Q: What does GGA-PBE give for the (010) surface of HfSnO4 (Cmmm) (10.3 Å film)?
A: The mean distance to the nearest neighbour is 2.035 Å, the distance between the film's outermost nuclei is 9.610 Å and the shortest distance between two atoms is 1.984 Å.

Q: What does WC give for the (010) surface of NbSb2 (C2/m, no. 12) (5.4 Å film)?
A: The density of states within about 0.2 eV of the Fermi level is 0.718 states/eV per atom.

Task: estimate the PET-OMat-S (machine-learned potential) result for Au substituting for Pt (site 2 of 2) in PtPdGeSi (Pm) (1 in 8).
Answer: substitution energy 1.47 eV

Q: What does GGA-PBEsol give for neutral V_Fe in NiFe (P-6m2, no. 187) (36-atom cell, Ni-rich)?
A: The formation energy is 1.85 eV.

Task: estimate the GGA-PBEsol result for MnPdGe (P-62m, no. 189).
Answer: density of states within about 0.4 eV of the Fermi level 0.422 states/eV per atom, spin polarisation near the Fermi level -39.72 % and largest spin moment on one atom 3.325 μB

Task: estimate the PET-OMat-S+D3(BJ) (machine-learned potential) result for Sn substituting for Sb in Sb2Te3 (R-3m) (under -1% of biaxial strain in the (0001) plane, 1 in 14).
Answer: substitution energy -0.47 eV

Task: estimate the r2SCAN+rVV10 result for a two-dimensional crystal of ZrVS4.
Answer: density of states within about 0.4 eV of the Fermi level 0.391 states/eV per atom, spin polarisation near the Fermi level 93.17 % and largest spin moment on one atom 1.206 μB

Q: What does PBE+D3(BJ) give for a two-dimensional crystal of BiSbSeTe2 (R3m, no. 160) (2 layers) (remark: doubtful)?
A: The electron affinity is 4.43 eV.

Q: What does PET-MAD-S 1.6 (machine-learned potential) give for the (100) surface of FeB-type TiSi (Pnma, no. 62) (16.3 Å film)?
A: The surface energy is 2.66 J/m2.

Q: What does GGA-PBE give for Sr6GaBiO2 (P4/mmm, no. 123)?
A: The volume is 27.6 Å³/atom.

Task: estimate the MACE-MPA-0 (machine-learned potential) result for Mg_Ti (site 5 of 5) in TaTi7Si8 (Pmmm, no. 47) (1 in 14).
Answer: substitution energy 1.39 eV

Task: estimate the GGA-PBEsol result for GeSiO4 (C2, no. 5).
Answer: lattice constant a 8.913 Å, lattice constant b 5.043 Å and lattice constant c 8.423 Å